Computed values

rhombohedral BiBaO₃ in R3̄, (101̄0) slab, 3.6-Å-thick slab | r2SCAN meta-GGA | average nearest-neighbour interatomic distance 2.111 Å | distance between the top and bottom atomic planes of the slab 3.819 Å | closest atom–atom distance 1.988 Å
NiFe₅, (010) surface slab, thickness ≈ 15 Å, indexed as {110} in the underlying cubic cell, Ru substituted for the outermost Fe | GGA-PBEsol (remark: doubtful) | average nearest-neighbour interatomic distance 2.416 Å | distance between the outermost atomic planes 13.65 Å | shortest interatomic distance between a substituted site and the remainder of the film 2.435 Å
Ni5CuAl4 in P4/mmm, (110) surface, 6.1 Å film | r2SCAN meta-GGA | average nearest-neighbour interatomic distance 2.404 Å | distance between the top and bottom atomic planes of the slab 4.250 Å | closest atom–atom distance 2.329 Å
PrB₄ in P4/mbm, (100) slab, 7.1-Å-thick slab | GGA-PBEsol | average nearest-neighbour interatomic distance 1.871 Å | distance between the top and bottom atomic planes of the slab 6.129 Å | closest atom–atom distance 1.634 Å
WNb₃C₄ in R3̄m, (112̄0) slab, 7.8-Å-thick slab | r2SCAN meta-GGA | average nearest-neighbour interatomic distance 2.117 Å | distance between the top and bottom atomic planes of the slab 6.418 Å | closest atom–atom distance 2.018 Å
SnNiAuIn in C2/m, (010) slab, 8.3-Å-thick slab | r2SCAN meta-GGA | average nearest-neighbour interatomic distance 2.567 Å | distance between the top and bottom atomic planes of the slab 6.235 Å | closest atom–atom distance 2.511 Å
AuPdLaGe₂, (100) surface slab, thickness ≈ 9 Å, indices referred to the ordered cell, Ag substituted for the outermost Au | GGA-PBEsol | average nearest-neighbour interatomic distance 2.637 Å | distance between the outermost atomic planes 6.856 Å | shortest interatomic distance between a substituted site and the remainder of the film 2.607 Å
TiNiSi-type PtTiGe, (001) slab, 11.2-Å-thick slab | r2SCAN meta-GGA | average nearest-neighbour interatomic distance 2.535 Å | distance between the top and bottom atomic planes of the slab 9.971 Å | closest atom–atom distance 2.430 Å
AuRbCsCl in R3m, (112̄0) slab, 9.6-Å-thick slab | HSE06 hybrid DFT | average nearest-neighbour interatomic distance 3.327 Å | distance between the top and bottom atomic planes of the slab 7.654 Å | closest atom–atom distance 3.217 Å
ZnPtSr₂ in P2₁/m, (010) slab, 4.4-Å-thick slab | r2SCAN meta-GGA | average nearest-neighbour interatomic distance 2.707 Å | distance between the top and bottom atomic planes of the slab 2.665 Å | closest atom–atom distance 2.419 Å
ordered In₀.₆Ga₀.₄As in C2, (100) slab, 18.7-Å-thick slab | r2SCAN meta-GGA | average nearest-neighbour interatomic distance 2.533 Å | distance between the top and bottom atomic planes of the slab 18.54 Å | closest atom–atom distance 2.453 Å
ZnCo₂ScGe₂ in P3̄m1, (112̄0) slab, 4.0-Å-thick slab | r2SCAN meta-GGA | average nearest-neighbour interatomic distance 2.419 Å | distance between the top and bottom atomic planes of the slab 2.565 Å | closest atom–atom distance 2.327 Å
AgP2VS6 in P2/c, sheet, 2 layers | rVV10 (remark: not the ground state) | average nearest-neighbour interatomic distance 2.152 Å | distance between the outermost atomic planes 10.29 Å | mean interlayer distance 6.474 Å
Zn₂BeTe₃, (100) surface slab, thickness ≈ 8 Å, indexed as {110} in the underlying cubic cell, Se substituted for the outermost Te | GGA-PBEsol | average nearest-neighbour interatomic distance 2.342 Å | distance between the outermost atomic planes 6.158 Å | shortest interatomic distance between a substituted site and the remainder of the film 2.187 Å
K3NiO2 in P42/mnm, (100) surface, 9.0 Å film | r2SCAN meta-GGA | average nearest-neighbour interatomic distance 2.135 Å | distance between the top and bottom atomic planes of the slab 7.430 Å | closest atom–atom distance 1.714 Å
PtSrBaGe in R3m, (112̄0) slab, 6.6-Å-thick slab | r2SCAN meta-GGA | average nearest-neighbour interatomic distance 2.809 Å | distance between the top and bottom atomic planes of the slab 5.054 Å | closest atom–atom distance 2.455 Å
Zn₃BeTe₄ in I4̄2m, (100) slab, 6.0-Å-thick slab | HSE06 hybrid DFT | average nearest-neighbour interatomic distance 2.437 Å | distance between the top and bottom atomic planes of the slab 6.518 Å | closest atom–atom distance 2.350 Å
Al₂SrBa₂As₄ in C2/m, (010) slab, 6.2-Å-thick slab | HSE06 hybrid DFT | average nearest-neighbour interatomic distance 2.719 Å | distance between the top and bottom atomic planes of the slab 4.556 Å | closest atom–atom distance 2.465 Å
BaCa3Pd in I4mm, (100) surface, 8.6 Å film | r2SCAN meta-GGA | average nearest-neighbour interatomic distance 2.863 Å | distance between the top and bottom atomic planes of the slab 6.433 Å | closest atom–atom distance 2.780 Å
Sc₄NS in C2/m, (010) slab, 5.0-Å-thick slab | r2SCAN meta-GGA | average nearest-neighbour interatomic distance 2.189 Å | distance between the top and bottom atomic planes of the slab 3.989 Å | closest atom–atom distance 2.000 Å
VGe₂ in I4/mmm, (100) slab, 4.9-Å-thick slab | GGA-PBEsol | average nearest-neighbour interatomic distance 2.529 Å | distance between the top and bottom atomic planes of the slab 3.448 Å | closest atom–atom distance 2.324 Å
ordered CdS₀.₂Se₀.₈ in I4̄, (100) slab, 4.8-Å-thick slab | HSE06 hybrid DFT | average nearest-neighbour interatomic distance 2.500 Å | distance between the top and bottom atomic planes of the slab 4.007 Å | closest atom–atom distance 2.468 Å
GaInPd₂Ca, (100) surface slab, thickness ≈ 9 Å, indices referred to the ordered cell, Si substituted for the outermost Ga | GGA-PBEsol | average nearest-neighbour interatomic distance 2.574 Å | distance between the outermost atomic planes 6.819 Å | shortest interatomic distance between a substituted site and the remainder of the film 2.335 Å
half-Heusler IrTiAs, (110) slab, 10.4-Å-thick slab | r2SCAN meta-GGA | average nearest-neighbour interatomic distance 2.487 Å | distance between the top and bottom atomic planes of the slab 8.586 Å | closest atom–atom distance 2.401 Å